DFT results

Sr5In4 (space group C2/m) by DFT-r2SCAN → average Sr Bader charge 1.27 e, average In Bader charge -1.59 e
La2MgRu2 (space group C2/c) by DFT-r2SCAN → CIE L* 77, color coordinate a* 1, CIELAB b* -1, chroma in the CIE L*a*b* colour space 1
ScPd7Au4 (space group P-1) by DFT-r2SCAN → Sc 3d partial density of states at the Fermi level per eV per Sc atom 0.16, Pd 4d partial density of states at the Fermi level per eV per Pd atom 0.30, Au 5d partial density of states at the Fermi level per eV per Au atom 0.084
Ti5C4O (space group Immm) by DFT-r2SCAN → unscreened plasma energy of the conduction electrons 4.29 eV, minimum principal-axis bare plasma energy ħω_p,min 2.74 eV, position of the lowest plasmon resonance 11.93 eV, αs (opaque sample) 51 %, luminous transmittance of a 10 nm thick film 39 %, spectral width of the hyperbolic regime 0.00 eV
Rb5CrCl8 (space group Cmmm) by r2SCAN+U+rVV10 → energy above the convex hull 58 meV atom⁻¹, crystallographic density Dx 2.43 g/cc
Zr2TaMo3 (space group R-3m) by DFT-r2SCAN → bulk modulus B 187 GPa
La2YHfN4 (space group P2/m) by DFT-r2SCAN → volume-specific absorption cross-section σ_abs/V of a small sphere in H₂O (400–700 nm) 9.5 μm²/μm³, volume-specific absorption cross-section σ_abs/V of a small sphere in H₂O (700–1350 nm) 23 μm²/μm³
FeNi5Cu2 (space group I4/mmm) by DFT-r2SCAN → electronic density of states at the Fermi level N(EF) 0.53 per eV per atom
BaUI6 (space group Cc) by r2SCAN+rVV10 → magnetic moment 0.2 Bohr magnetons per atom
Rb2OsF8 (space group Imm2) by r2SCAN+SOC → spin splitting ΔEVB 4 meV, conduction-band spin splitting 13 meV, linear spin-splitting coefficient of the conduction band 0.08 eV Å
Ni2RhGe (space group Fmmm) by DFT-r2SCAN → elastic constant C11 290 GPa, elastic constant C12 199 GPa, elastic constant C13 162 GPa, elastic constant C22 294 GPa, elastic constant C23 157 GPa, elastic constant C33 312 GPa
K2LiNiCl6 (space group R-3m) by r2SCAN+U → current spin polarization 100 %
KLiPbCl6 (space group P312) by r2SCAN+rVV10 → me* (DOS) 1.0 mₑ, effective density of states in the conduction band at 300 K 2.7e+19 cm^-3, valence-band hole effective mass 8.6 mₑ, DOS effective mass m*_DOS (holes) 19 mₑ, effective density of states in the valence band at 300 K 2.1e+21 cm^-3, energy separation between the two highest valence bands 0.00 eV
Tl2Ni2O5 (space group P4/mmm) by r2SCAN+U → V/N 12 Å³/atom
Ba6Y3Cu6Co3O22 (space group P2/m) by DFT-HSE06 → calculated energy gap 0.0 eV
Fe3Sb(PO4)6 (space group R3) by r2SCAN+U → μ0M 0.23 T, spin polarization at the Fermi level -100 %